CrNbN2 (P4/mmm), no spin by AM05 (remark: doubtful: it includes the strain energy of another functional's geometry) -> E − E(FM start) 346.6 meV per Cr atom
LiCrSi2O6 (C2/c), spins alternating (001) planes by PBE+U (remark: doubtful: it includes the strain energy of another functional's geometry) -> E − E(FM start) 2.14 meV per Cr atom